With r2SCAN, we obtain for diffusion of interstitial S in IrO₂ [P4₂/mnm] (at rest S takes a site of O and pushes that atom out, at the highest saddle for diffusion along [001], S next to 3 O and 2 Ir) a d_min(S-O) of 1.83 Å, a d_min(S-Ir) of 2.29 Å, a separation of the sulfur atom from the closest ideal S-neighboring oxygen lattice site of 1.37 Å and a site-to-site distance d for the S jump of 0.99 Å.